Computed values

α-Sr3(PO4)2 by r²SCAN → shear modulus G 49 GPa, Young's modulus E 126 GPa